{"formula": "orthorhombic LiSr2Ge3", "sg": "Fmmm", "xc": "r²SCAN", "optical absorption per unit volume of a small spherical particle in water between 400 and 700 nm [μm²/μm³]": 11, "optical absorption per unit volume of a small spherical particle in water between 700 and 1350 nm [μm²/μm³]": 5.0}
{"formula": "monoclinic K3CeBi2Te6", "sg": "C2/m", "xc": "r2SCAN+rVV10", "magnetic moment per atom [μ_B/atom]": 0.08}